Simulation summary

ZB ZnO containing 16.7% sodium and 16.7% indium (cation basis) (unstressed, disorder represented by a single Zn32Na8In8O48 quasirandom cell) was studied in r2SCAN+rVV10, where its effective coordination number of O equals 3.7 and its mean bond length of O equals 2.006 Å.

Within HISS + transition-state theory with a kT/h prefactor, regular Si-O bonding site near the all-amorphous interface of Al2O3 on SiO2 (0.4 Å into the amorphous Al2O3 from interface 1, total charge 0, reaction: Si-O + H2O → Si-OH + H-O) (remark: one path at one site in one model; not checked against measurements) is found to have a log10 of the zero-point-corrected reverse rate per second (at 125 °C) of -11.7 and a log10 of the zero-point-corrected reverse rate per second (at 400 °C) of -1.4.